DFT results

[r2SCAN] LiLaSi3 (I4mm, #107): ρ × λ parallel to the c axis = 70.72 10⁻¹⁶ Ω m²
[LDA (VWN)] IrCu (P-3m1, #164): calculated band gap = 0.00 eV